Computed values

Formula & System & Functional & Remark & Result \\
\hline
AlF adsorbed on Al-terminated Ni2Al3(10-11) & - & RPBE//rev-vdW-DF2 & the same calculation in rev-vdW-DF2 missed its lab check on binding energies & harmonic free energy of adsorption at 10 Pa (200 °C) -0.81 eV; harmonic free energy of adsorption at 10 Pa (300 °C) -0.58 eV; harmonic free energy of adsorption at 10 Pa (400 °C) -0.35 eV \\
adsorbed SiH$_3$I on Si-terminated Mo$_5$Si$_3$(110) & - & RPBE//rev-vdW-DF2 & the same calculation in rev-vdW-DF2 missed its lab check on binding energies; some starts fell apart, so it may be short-lived & harmonic free energy of adsorption at 10 Pa (200 °C) 0.69 eV; harmonic free energy of adsorption at 10 Pa (300 °C) 0.95 eV; harmonic free energy of adsorption at 10 Pa (400 °C) 1.20 eV \\
Al(CH3CH(CH2)CH3)2(CH3O) adsorbed on Al-terminated D023-ZrAl3(110) & - & optB88-vdW//rev-vdW-DF2 & the same calculation in rev-vdW-DF2 missed its lab check on binding energies; some starts fell apart, so it may be short-lived & harmonic free energy of adsorption at 10 Pa (200 °C) -0.72 eV; harmonic free energy of adsorption at 10 Pa (300 °C) -0.40 eV; harmonic free energy of adsorption at 10 Pa (400 °C) -0.09 eV \\
Ru(CH2CHCHCH2)(PhEt) adsorbed on Ru(0001) & PhEt: ethylbenzene & rev-vdW-DF2 & this method missed its lab check on binding energies; a bond is so stretched that an adsorbate may be little more than its pieces & harmonic free energy of adsorption at 10 Pa (300 °C) -1.96 eV; harmonic free energy of adsorption at 10 Pa (400 °C) -1.68 eV \\
SiF2 adsorbed on Si-terminated ZrSi2(021) (axes c < a < b) & - & optB88-vdW//rev-vdW-DF2 & the same calculation in rev-vdW-DF2 missed its lab check on binding energies & harmonic free energy of adsorption at 10 Pa (200 °C) -0.74 eV; harmonic free energy of adsorption at 10 Pa (300 °C) -0.49 eV; harmonic free energy of adsorption at 10 Pa (400 °C) -0.24 eV \\
adsorbed Al(C$_2$H$_5$)$_2$Cl on Al-terminated Al$_3$Ta(110) & - & optB88-vdW//rev-vdW-DF2 & the same calculation in rev-vdW-DF2 missed its lab check on binding energies; some starts fell apart, so it may be short-lived & harmonic free energy of adsorption at 10 Pa (300 °C) -0.02 eV; harmonic free energy of adsorption at 10 Pa (400 °C) 0.26 eV \\
CoI$_2$/CoSi$_2$(110) with mixed Co/Si termination & - & optB88-vdW//rev-vdW-DF2 & the same calculation in rev-vdW-DF2 missed its lab check on binding energies & harmonic free energy of adsorption at 10 Pa (200 °C) -2.46 eV; harmonic free energy of adsorption at 10 Pa (300 °C) -2.18 eV; harmonic free energy of adsorption at 10 Pa (400 °C) -1.91 eV \\
Al(CH$_3$)ClF/RuAl(110) with mixed Al/Ru termination & - & optB88-vdW//rev-vdW-DF2 & the same calculation in rev-vdW-DF2 missed its lab check on binding energies & harmonic free energy of adsorption at 10 Pa (200 °C) -0.62 eV; harmonic free energy of adsorption at 10 Pa (300 °C) -0.35 eV; harmonic free energy of adsorption at 10 Pa (400 °C) -0.08 eV \\
adsorbed Al(N(CH$_3$)$_2$)3 on the aluminum-terminated (100) surface of NiAl & - & rev-vdW-DF2 & this method missed its lab check on binding energies & harmonic free energy of adsorption at 10 Pa (200 °C) -1.89 eV; harmonic free energy of adsorption at 10 Pa (300 °C) -1.59 eV; harmonic free energy of adsorption at 10 Pa (400 °C) -1.28 eV \\
HCHO adsorbed on Si/Ti-terminated Ti5Si3(0001) & - & r2SCAN+rVV10//rev-vdW-DF2 & the same calculation in rev-vdW-DF2 missed its lab check on binding energies; run without spin, with rev-vdW-DF2's change with spin added; the program warned about an electronic state & harmonic free energy of adsorption at 10 Pa (200 °C) -2.08 eV; harmonic free energy of adsorption at 10 Pa (300 °C) -1.82 eV; harmonic free energy of adsorption at 10 Pa (400 °C) -1.56 eV \\